Calculations on CaBi6O4(PO4)4 in No. 2 with r²SCAN + SOC yield a valence-band spin splitting of 0.00 meV, a valence-band spin-splitting strength αv of 0.00 eV Å, a magnitude of the conduction-band spin splitting of 0.00 meV and a spin-splitting coefficient αCB of 0.00 eV Å.